{"compound": "Al8SbAs7", "space_group": "F-43m", "system": "La_Al defect, an ordered alloy, on the 16e site with 4 As neighbours at a mean 2.48 Å", "method": "DFT (r2SCAN)", "distance from the La atom to its nearest neighbour, As (charge 0) [Å]": 2.81, "displacement of the La atom from the lattice site (charge 0) [Å]": 0.84}